First-principles data

In3AlGa2Se6, 2D sheet; revPBE+D3(BJ) (remark: doubtful: it includes the strain energy of another functional's geometry); mixing energy relative to isostructural InGaSe2 and InAlSe2 sheets -2.690 meV per atom